First-principles data

BaCuF7Fe (space group Cc), at T = 300 K | r2SCAN+U | phonon frequency at which cumulative κ_lat reaches 50% of the total 39 cm-1 | phonon frequency at which cumulative κ_lat reaches 90% of the total 130 cm-1
Y2FeAlO6 (space group P21/c), at 300 K | r2SCAN+U | phonon frequency at which cumulative κ_lat reaches 50% of the total 72 cm-1 | phonon frequency at which cumulative κ_lat reaches 90% of the total 214 cm-1
PbSb2O6-type calcium metaantimonate (space group P-31m), at T = 300 K | r²SCAN | phonon frequency at which cumulative κ_lat reaches 50% of the total 86 cm-1 | phonon frequency at which cumulative κ_lat reaches 90% of the total 217 cm-1
AsCaMg2P (space group P3m1), at T = 300 K | r²SCAN | phonon frequency at which cumulative κ_lat reaches 50% of the total 83 cm-1 | phonon frequency at which cumulative κ_lat reaches 90% of the total 157 cm-1
GeNaO5Sb (space group C2/c), at T = 300 K | r²SCAN | phonon frequency at which cumulative κ_lat reaches 50% of the total 57 cm-1 | phonon frequency at which cumulative κ_lat reaches 90% of the total 264 cm-1
CaF6Mg2 (space group C2/m), at T = 600 K | r²SCAN | phonon frequency at which cumulative κ_lat reaches 50% of the total 78 cm-1 | phonon frequency at which cumulative κ_lat reaches 90% of the total 333 cm-1
CuFNbO3 (space group P-1), at T = 300 K | r²SCAN | phonon frequency at which cumulative κ_lat reaches 50% of the total 65 cm-1 | phonon frequency at which cumulative κ_lat reaches 90% of the total 272 cm-1
F6Mg2Zn (space group P-3m1), at T = 600 K | r²SCAN | phonon frequency at which cumulative κ_lat reaches 50% of the total 68 cm-1 | phonon frequency at which cumulative κ_lat reaches 90% of the total 221 cm-1
Ca3EuBr8 (space group R-3m), at 300 K | r2SCAN+rVV10 | phonon frequency at which cumulative κ_lat reaches 50% of the total 55 cm-1 | phonon frequency at which cumulative κ_lat reaches 90% of the total 94 cm-1
PtSe (space group P42/mmc), at T = 600 K | r²SCAN | phonon frequency at which cumulative κ_lat reaches 50% of the total 46 cm-1 | phonon frequency at which cumulative κ_lat reaches 90% of the total 100 cm-1
Au3Bi4Gd3 (space group I-43d), at T = 300 K | r2SCAN+rVV10 | phonon frequency at which cumulative κ_lat reaches 50% of the total 22 cm-1 | phonon frequency at which cumulative κ_lat reaches 90% of the total 57 cm-1
Ge4SSe3 (space group P-1), at T = 600 K | r2SCAN+rVV10 | phonon frequency at which cumulative κ_lat reaches 50% of the total 43 cm-1 | phonon frequency at which cumulative κ_lat reaches 90% of the total 93 cm-1
BiLaO6Sn (space group P-31c), at T = 300 K | r²SCAN | phonon frequency at which cumulative κ_lat reaches 50% of the total 53 cm-1 | phonon frequency at which cumulative κ_lat reaches 90% of the total 176 cm-1
GaO3Si (space group P-31m), at T = 600 K | r²SCAN | phonon frequency at which cumulative κ_lat reaches 50% of the total 77 cm-1 | phonon frequency at which cumulative κ_lat reaches 90% of the total 205 cm-1
stannite CuGaS4Zn2, at T = 600 K | r²SCAN | phonon frequency at which cumulative κ_lat reaches 50% of the total 43 cm-1 | phonon frequency at which cumulative κ_lat reaches 90% of the total 78 cm-1
BaS6Sn3 (space group P21/m), at T = 300 K | r2SCAN+rVV10 | phonon frequency at which cumulative κ_lat reaches 50% of the total 30 cm-1 | phonon frequency at which cumulative κ_lat reaches 90% of the total 95 cm-1